1. (0001)-oriented WZ Al0.67Sc0.33N between two shorted SrRuO3(001) electrodes terminated by RuO2 planes, 8 cation planes thick, ordered alloy with zigzag chains of the rarer cation, cubic perovskite SrRuO3 strained to fit the film, single domain, at the interface that the polarization points toward: r²SCAN+rVV10 (remark: not checked against measurements; the electrode is strained by up to 6.2%; an electrode reconstructed; an interface reacted) number of contacts from film N to electrode Ru, normalized by interface area 7.2 per nm², smallest interatomic separation between film-side N and electrode-side Ru 1.71 Å, average N(film)–Ru(electrode) bond length 2.15 Å, number of contacts from film Al to electrode O, normalized by interface area 8.4 per nm², smallest interatomic separation between film-side Al and electrode-side O 1.77 Å, average Al(film)–O(electrode) bond length 1.80 Å
2. shorted FeCAP made of (111)-oriented Pca21 Hf0.5Zr0.5O2 and Ru(0001) electrodes, 6 cation planes thick, ordered alloy, hcp Ru strained to fit the film, abrupt single-domain model, polarization counted from cubic fluorite, with 1/2 O removed and 1/2 N added for each outermost cation at its top interface, polarized away from the top interface, at the interface that the polarization points away from: r²SCAN+rVV10 (remark: not checked against measurements) number of contacts from film N to electrode Ru, normalized by interface area 13.3 per nm², smallest interatomic separation between film-side N and electrode-side Ru 2.03 Å, average N(film)–Ru(electrode) bond length 2.08 Å, number of contacts from film O to electrode Ru, normalized by interface area 6.6 per nm², smallest interatomic separation between film-side O and electrode-side Ru 2.17 Å, average O(film)–Ru(electrode) bond length 2.31 Å
3. a shorted capacitor of wurtzite GaN (0001) between Ru(0001) electrodes, 8 cation planes thick, hcp Ru strained to fit the film, abrupt single-domain model, at the interface that the polarization points away from: r²SCAN+rVV10 (remark: not checked against measurements) number of contacts from film N to electrode Ru, normalized by interface area 11.4 per nm², smallest interatomic separation between film-side N and electrode-side Ru 2.14 Å, average N(film)–Ru(electrode) bond length 2.15 Å, number of contacts from film Ga to electrode Ru, normalized by interface area 26.6 per nm², smallest interatomic separation between film-side Ga and electrode-side Ru 2.74 Å, average Ga(film)–Ru(electrode) bond length 3.07 Å
4. wurtzite AlN(0001) sandwiched between short-circuited Ru(0001) electrodes, 6 cation planes thick, hcp Ru strained to fit the film, abrupt single-domain model, at the interface that the polarization points away from: r²SCAN+rVV10 (remark: not checked against measurements) number of contacts from film N to electrode Ru, normalized by interface area 12.0 per nm², smallest interatomic separation between film-side N and electrode-side Ru 2.18 Å, average N(film)–Ru(electrode) bond length 2.20 Å, number of contacts from film Al to electrode Ru, normalized by interface area 16.0 per nm², smallest interatomic separation between film-side Al and electrode-side Ru 2.81 Å, average Al(film)–Ru(electrode) bond length 2.91 Å